First-principles data

At the DFT-r2SCAN level, the C_Si substitution at the CSL Σ5 (210)[001] symmetric tilt boundary in CaF2-structured NiSi2 (replacing Si at the most compressed boundary site, coverage of one solute atom per 1.30 nm²) (remark: not checked against measurements) shows a segregation energy from its most stable form, off the lattice sites beside an empty Si site, in bulk NiSi2 (negative if bound) of 0.19 eV. According to DFT-r2SCAN, C substituting for Si at the metastable form of the coincidence interface of Si-terminated NiSi2(111) with O-terminated α-quartz SiO2(0001) (substituting on the most compressed Si site, one solute atom per 0.88 nm², matched at 7:4 surface cells, rotated by 19.1°, SiO2 strained by 2.4% and 2.4%) (remark: not checked against measurements; an idealized interface, with no sites tried inside the SiO2; the partner has distorted; the clean interface may be only metastable) has a segregation energy from its most stable form, off the lattice sites beside an empty Si site, in bulk NiSi2 (negative if bound) of 0.76 eV. At the DFT-r2SCAN level, C occupying an interfacial Si site in the coincidence-matched Si-terminated NiSi2(111)/Ta-terminated WC-type TaN(0001) heterostructure (substituting for Si 0.3 Å from the interface plane, one solute atom per 0.88 nm², matched at 7:12 surface cells, rotated by 10.9°, TaN strained by -1% and -1%) (remark: not checked against measurements; an idealized interface, with no sites tried inside the TaN; the solute relaxes over 1 Å off that site) shows a segregation energy from its most stable form, off the lattice sites beside an empty Si site, in bulk NiSi2 (negative if bound) of -1.30 eV.